formula & symmetry & case & functional & remark & result \\
\hline
tetragonal B1 Co2 Si1 Zr1 & I4mm & - & HSE06 & - & cell volume per atom 12 Å^3/atom \\
rhombohedral Al1 As7 Ga3 In3 & R3m & - & PBEsol & - & ΔEf -0.3 eV per atom \\
tetragonal Ge5 Sn3 & P-4m2 & biaxial ε∥ = -0.75%, (110) plane & rSCAN & - & density of states within about 0.2 eV of the Fermi energy 0.029 states/eV per atom \\
orthorhombic Hf3 In1 Mn2 & Cmmm & cell parameters taken from Hf3Ti2In & r2SCAN+rVV10 & - & density of states within about 0.2 eV of the Fermi energy 0.778 states/eV per atom; spin polarisation near the Fermi level -23.15 %; maximum atom-resolved spin moment 3.944 Bohr magnetons \\
rhombohedral In5 N1 P4 & R3m & - & r2SCAN & - & frequency of the lowest Γ-point optical mode (negative values denote imaginary frequencies) 38.19 cm^-1 \\
rhombohedral F1 Hf1 N1 & R-3m & - & HLE17 & - & effective mass of electrons 1.01 m_e \\
orthorhombic Co2 Mn1 Sn3 & Cmmm & biaxial ε∥ = +2%, (100) plane & PBEsol & without LO-TO splitting & ω_max(Γ) 270 cm^-1 \\
CaC2N2Se2 & C2/c & - & PBEsol & - & frequency of the lowest Γ-point optical mode (negative values denote imaginary frequencies) 41.89 cm^-1; average high-frequency dielectric constant 4.296; isotropically averaged refractive index n(λ → ∞) 2.073 \\
CaH2 & Fm-3m & - & r2SCAN & - & theoretical min. direct gap 3.452 eV \\
tetragonal Cu1 Ti1 Zn1 & P4mm & - & r2SCAN+rVV10 & - & ΔEf -0.1 eV per atom \\
cubic Li3 Zn1 & Pm-3m & - & r2SCAN & - & ΔEf -0.1 eV per atom \\
orthorhombic Au5 Ni1 Pd2 & C222 & - & EAM (force field) & - & K0 172 GPa \\